Crystal; Space group; System; Method; DOS near E_F (about ±0.2 eV) [states/eV per atom]
Ru2GeSi; Fm-3m; (110) slab, film 6.3 angstroms in thickness; PBEsol; 0.610